First-principles data

In3GaP4 (space group Cm); MACE-MPA-0 (machine-learned potential); lowest zone-center optical phonon frequency (negative if imaginary) 58.46 1/cm
1T-TiSSe; rVV10; lowest zone-center optical phonon frequency (negative if imaginary) 115.1 1/cm
HfWTi2O8 (space group Cmm2); SevenNet-0 (machine-learned potential); lowest zone-center optical phonon frequency (negative if imaginary) -163.2 1/cm
Na₂Li₂TeSe (space group R3m); PBEsol; lowest zone-center optical phonon frequency (negative if imaginary) 56.39 1/cm
YSc₂In₂N₅ (space group Imm2), -1% biaxial strain in the (001) plane; LDA; lowest zone-center optical phonon frequency (negative if imaginary) 102.8 1/cm
LiMg₅O₃F₅ (space group R3m); SevenNet-0 (machine-learned potential); lowest zone-center optical phonon frequency (negative if imaginary) 145.7 1/cm
Sc2O2Te (space group I4/mmm); RPBE; lowest zone-center optical phonon frequency (negative if imaginary) 36.02 1/cm
CrFePd₆ (space group I4mm); SevenNet-0 (machine-learned potential); lowest zone-center optical phonon frequency (negative if imaginary) 71.32 1/cm
α-SnSe, -0.8% biaxial strain in the (100) plane; rev-vdW-DF2; lowest zone-center optical phonon frequency (negative if imaginary) 28.90 1/cm
Sn4SeTe3 (space group P4/mmm), -3% biaxial strain in the (001) plane; PET-OMat-S (machine-learned potential); lowest zone-center optical phonon frequency (negative if imaginary) -35.53 1/cm
Sn₃SeTe₂ (space group P-3m1), at 4 GPa; PBEsol; lowest zone-center optical phonon frequency (negative if imaginary) 69.62 1/cm
Ba₂ZrSnO₆ (space group Fm-3m); SevenNet-l3i5 (machine-learned potential); lowest zone-center optical phonon frequency (negative if imaginary) 60.33 1/cm
ordered In₀.₅Sc₀.₅N (space group P3m1); PET-MAD-S 1.6 (machine-learned potential); lowest zone-center optical phonon frequency (negative if imaginary) 128.5 1/cm
VNb₂CN₂ (space group P-3m1); MACE-MPA-0 (machine-learned potential); lowest zone-center optical phonon frequency (negative if imaginary) 87.84 1/cm
AgInAsCl (space group I2₁2₁2₁); PBEsol; lowest zone-center optical phonon frequency (negative if imaginary) 10.95 1/cm
Ti₄MoAl₃ (space group Cm); PET-OMAD-S (machine-learned potential); lowest zone-center optical phonon frequency (negative if imaginary) 96.75 1/cm
In₄B₄As₃P₅ (space group Pmm2); PET-MAD-S 1.6 (machine-learned potential); lowest zone-center optical phonon frequency (negative if imaginary) 45.07 1/cm
MnCrC₂ (space group Amm2); PET-OMat-S (machine-learned potential); lowest zone-center optical phonon frequency (negative if imaginary) 199.7 1/cm
HfSiTe, sheet; WC; lowest zone-center optical phonon frequency (negative if imaginary) 59.49 1/cm
Nb₅C₆ (space group P6₃/mcm); PET-OMat-S (machine-learned potential); lowest zone-center optical phonon frequency (negative if imaginary) 118.0 1/cm
In₃GaAs₂Bi₂ (space group P-4m2), on the lattice of In3GaAs2Sb2; MACE-MPA-0+D3(BJ) (machine-learned potential); lowest zone-center optical phonon frequency (negative if imaginary) 27.97 1/cm
ordered SnSe₀.₂Te₀.₈ (space group I4/mmm); rev-vdW-DF2; lowest zone-center optical phonon frequency (negative if imaginary) -62.53 1/cm
SrCaRu₂O₆ (space group I-42m); SevenNet-0 (machine-learned potential); lowest zone-center optical phonon frequency (negative if imaginary) -122.6 1/cm
Cs₂SiF₆ (space group Fm-3m), -2% uniaxial strain along [111]; r²SCAN+D3(BJ); lowest zone-center optical phonon frequency (negative if imaginary) 68.63 1/cm; average high-frequency dielectric constant 1.994; zero-frequency electronic refractive index (directional average) 1.412; birefringence (n_e − n_o) 0.000; vs experiment: unstrained Cs2SiF6 (cubic, Fm-3m): refractive index 1.391 (at 589 nm)
ScTeCl, two-dimensional crystal; PBEsol; lowest zone-center optical phonon frequency (negative if imaginary) 31.77 1/cm
TaWS₄, two-dimensional crystal, +4.5% biaxial strain in its plane; r²SCAN; lowest zone-center optical phonon frequency (negative if imaginary) 110.2 1/cm
Pb₃ZrTi₂O₉ (space group P4/mmm); PBE; lowest zone-center optical phonon frequency (negative if imaginary) -232.4 1/cm
AlBN₂ (space group Cm), +0.5% biaxial strain in the (001) plane; PBE; lowest zone-center optical phonon frequency (negative if imaginary) 117.8 1/cm; average high-frequency dielectric constant 5.129; zero-frequency electronic refractive index (directional average) 2.265
ordered Cd₀.₅Mg₀.₅Se (space group P3m1); PET-OMat-S (machine-learned potential); lowest zone-center optical phonon frequency (negative if imaginary) 46.78 1/cm
InAu₇O₄ (space group C2/m); MACE-MPA-0 (machine-learned potential) (remark: doubtful: it relaxed to a cell whose proportions differ from the given one's by over 8%); lowest zone-center optical phonon frequency (negative if imaginary) -33.87 1/cm
NaMgBO3 (space group C2/c); PBEsol; lowest zone-center optical phonon frequency (negative if imaginary) 68.47 1/cm; average high-frequency dielectric constant 2.745; zero-frequency electronic refractive index (directional average) 1.657
cassiterite (SnO₂); PET-MAD-S 1.6 (machine-learned potential); lowest zone-center optical phonon frequency (negative if imaginary) 114.5 1/cm